{"compound": "Cd2UWO8", "space_group": "Cmmm", "method": "r2SCAN meta-GGA", "electron density of states mass [m_e]": 23, "effective density of conduction states at 300 K [per cm³]": 2.7e+21, "distance to the next conduction band [eV]": 0.30, "hole mass [m_e]": 1.1, "hole density of states mass [m_e]": 3.9, "effective density of valence states at 300 K [per cm³]": 1.9e+20}
{"compound": "K2ZnPo2", "space_group": "Ibam", "method": "r2SCAN+rVV10", "electron density of states mass [m_e]": 0.17, "effective density of conduction states at 300 K [per cm³]": 1.7e+18, "distance to the next conduction band [eV]": 0.82, "hole mass [m_e]": 1.6, "hole density of states mass [m_e]": 2.0, "effective density of valence states at 300 K [per cm³]": 7.3e+19}
{"compound": "TlCuAsO4", "space_group": "C2/c", "method": "r2SCAN meta-GGA", "electron density of states mass [m_e]": 9.8, "effective density of conduction states at 300 K [per cm³]": 7.7e+20, "distance to the next conduction band of its spin [eV]": 0.00, "hole mass [m_e]": 4.4, "hole density of states mass [m_e]": 7.8, "effective density of valence states at 300 K [per cm³]": 5.4e+20}
{"compound": "CaCoF5", "space_group": "Cm", "method": "r2SCAN+U", "electron density of states mass [m_e]": 43, "effective density of conduction states at 300 K [per cm³]": 7e+21, "distance to the next conduction band of its spin [eV]": 0.08, "hole mass [m_e]": 31, "hole density of states mass [m_e]": 23, "effective density of valence states at 300 K [per cm³]": 2.8e+21}
{"compound": "Na2LiCuO2", "space_group": "P42/mnm", "method": "r2SCAN meta-GGA", "electron density of states mass [m_e]": 2.7, "effective density of conduction states at 300 K [per cm³]": 1.1e+20, "distance to the next conduction band [eV]": 0.90, "hole mass [m_e]": 5.3, "hole density of states mass [m_e]": 23, "effective density of valence states at 300 K [per cm³]": 2.7e+21}
{"compound": "KLiMnO2", "space_group": "C2/m", "method": "r2SCAN+U", "electron density of states mass [m_e]": 0.50, "effective density of conduction states at 300 K [per cm³]": 8.8e+18, "distance to the next conduction band of its spin [eV]": 1.73, "hole mass [m_e]": 8.9, "hole density of states mass [m_e]": 13, "effective density of valence states at 300 K [per cm³]": 1.2e+21}
{"compound": "C13H9IN2O2", "space_group": "P-1", "method": "r2SCAN+rVV10", "electron density of states mass [m_e]": 11, "effective density of conduction states at 300 K [per cm³]": 9.6e+20, "distance to the next conduction band [eV]": 0.00, "hole mass [m_e]": 11, "hole density of states mass [m_e]": 11, "effective density of valence states at 300 K [per cm³]": 9.4e+20}
{"compound": "CsNpSbO6", "space_group": "Imma", "method": "r2SCAN meta-GGA", "electron density of states mass [m_e]": 1.0, "effective density of conduction states at 300 K [per cm³]": 2.6e+19, "distance to the next conduction band of its spin [eV]": 0.26, "hole density of states mass [m_e]": 39, "effective density of valence states at 300 K [per cm³]": 6e+21, "distance to the next valence band of its spin [eV]": 0.21}
{"compound": "Na2Ga2GeS6", "space_group": "Fdd2", "method": "r2SCAN meta-GGA", "electron density of states mass [m_e]": 1.1, "effective density of conduction states at 300 K [per cm³]": 2.7e+19, "distance to the next conduction band [eV]": 0.20, "hole mass [m_e]": 2.0, "hole density of states mass [m_e]": 1.8, "effective density of valence states at 300 K [per cm³]": 5.9e+19}
{"compound": "Pb2VF8", "space_group": "C2/m", "method": "r2SCAN+U", "electron density of states mass [m_e]": 19, "effective density of conduction states at 300 K [per cm³]": 2.2e+21, "distance to the next conduction band of its spin [eV]": 0.00, "hole mass [m_e]": 7.7, "hole density of states mass [m_e]": 7.3, "effective density of valence states at 300 K [per cm³]": 5e+20}
{"compound": "CuTi2O5", "space_group": "C2/c", "method": "r2SCAN meta-GGA", "electron density of states mass [m_e]": 11, "effective density of conduction states at 300 K [per cm³]": 9.3e+20, "distance to the next conduction band of its spin [eV]": 0.89, "hole mass [m_e]": 3.6, "hole density of states mass [m_e]": 3.4, "effective density of valence states at 300 K [per cm³]": 1.6e+20}
{"compound": "P4N4F8", "space_group": "P21/c", "method": "r2SCAN+rVV10", "electron density of states mass [m_e]": 0.59, "effective density of conduction states at 300 K [per cm³]": 1.2e+19, "distance to the next conduction band [eV]": 0.59, "hole mass [m_e]": 5.4, "hole density of states mass [m_e]": 11, "effective density of valence states at 300 K [per cm³]": 8.9e+20}
{"compound": "Ge3H", "space_group": "R-3m", "method": "r2SCAN+rVV10", "electron density of states mass [m_e]": 0.22, "effective density of conduction states at 300 K [per cm³]": 2.6e+18, "distance to the next conduction band [eV]": 0.50, "hole mass [m_e]": 0.41, "hole density of states mass [m_e]": 1.5, "effective density of valence states at 300 K [per cm³]": 4.6e+19}
{"compound": "SrPrCuSe2S", "space_group": "Cmcm", "method": "r2SCAN meta-GGA", "electron density of states mass [m_e]": 0.66, "effective density of conduction states at 300 K [per cm³]": 1.4e+19, "distance to the next conduction band [eV]": 0.40, "hole mass [m_e]": 1.1, "hole density of states mass [m_e]": 1.4, "effective density of valence states at 300 K [per cm³]": 4e+19}
{"compound": "Li4PmTm3Te8", "space_group": "R-3m", "method": "r2SCAN+rVV10", "electron density of states mass [m_e]": 0.93, "effective density of conduction states at 300 K [per cm³]": 2.3e+19, "distance to the next conduction band [eV]": 0.00, "hole mass [m_e]": 0.58, "hole density of states mass [m_e]": 1.8, "effective density of valence states at 300 K [per cm³]": 6.1e+19}
{"compound": "SrRuF6", "space_group": "P-1", "method": "r2SCAN meta-GGA", "electron density of states mass [m_e]": 17, "effective density of conduction states at 300 K [per cm³]": 1.7e+21, "distance to the next conduction band of its spin [eV]": 0.00, "hole mass [m_e]": 49, "hole density of states mass [m_e]": 25, "effective density of valence states at 300 K [per cm³]": 3.1e+21}
{"compound": "CaB2S3O13", "space_group": "P21/m", "method": "r2SCAN meta-GGA", "electron density of states mass [m_e]": 0.63, "effective density of conduction states at 300 K [per cm³]": 1.3e+19, "distance to the next conduction band [eV]": 0.27, "hole mass [m_e]": 9.8, "hole density of states mass [m_e]": 10, "effective density of valence states at 300 K [per cm³]": 8.3e+20}
{"compound": "SrHF", "space_group": "Pnma", "method": "r2SCAN meta-GGA", "electron density of states mass [m_e]": 1.8, "effective density of conduction states at 300 K [per cm³]": 6e+19, "distance to the next conduction band [eV]": 0.00, "hole mass [m_e]": 3.5, "hole density of states mass [m_e]": 6.9, "effective density of valence states at 300 K [per cm³]": 4.5e+20}
{"compound": "Cs3RbAg2P2", "space_group": "Pm", "method": "r2SCAN+rVV10", "electron density of states mass [m_e]": 0.46, "effective density of conduction states at 300 K [per cm³]": 7.9e+18, "distance to the next conduction band [eV]": 0.57, "hole mass [m_e]": 1.8, "hole density of states mass [m_e]": 1.7, "effective density of valence states at 300 K [per cm³]": 5.7e+19}
{"compound": "Cu2AuPS4", "space_group": "I-42m", "method": "r2SCAN meta-GGA", "electron density of states mass [m_e]": 0.21, "effective density of conduction states at 300 K [per cm³]": 2.3e+18, "distance to the next conduction band [eV]": 0.71, "hole mass [m_e]": 0.98, "hole density of states mass [m_e]": 3.0, "effective density of valence states at 300 K [per cm³]": 1.3e+20}
{"compound": "RbKTiCl6", "space_group": "P312", "method": "r2SCAN+rVV10", "electron density of states mass [m_e]": 14, "effective density of conduction states at 300 K [per cm³]": 1.3e+21, "distance to the next conduction band [eV]": 0.00, "hole mass [m_e]": 19, "hole density of states mass [m_e]": 25, "effective density of valence states at 300 K [per cm³]": 3.1e+21}
{"compound": "Cs2DyCl5", "space_group": "Pnma", "method": "r2SCAN+rVV10", "electron density of states mass [m_e]": 4.0, "effective density of conduction states at 300 K [per cm³]": 2e+20, "distance to the next conduction band [eV]": 0.00, "hole mass [m_e]": 3.7, "hole density of states mass [m_e]": 3.7, "effective density of valence states at 300 K [per cm³]": 1.8e+20}
{"compound": "C16H12O5Zn", "space_group": "P2/c", "method": "r2SCAN+rVV10", "electron density of states mass [m_e]": 3.1, "effective density of conduction states at 300 K [per cm³]": 1.4e+20, "distance to the next conduction band [eV]": 0.10, "hole mass [m_e]": 4.2, "hole density of states mass [m_e]": 3.8, "effective density of valence states at 300 K [per cm³]": 1.9e+20}
{"compound": "La2HgS4", "space_group": "C2/m", "method": "r2SCAN+rVV10", "electron density of states mass [m_e]": 1.6, "effective density of conduction states at 300 K [per cm³]": 5.2e+19, "distance to the next conduction band [eV]": 0.68, "hole mass [m_e]": 2.3, "hole density of states mass [m_e]": 5.4, "effective density of valence states at 300 K [per cm³]": 3.2e+20}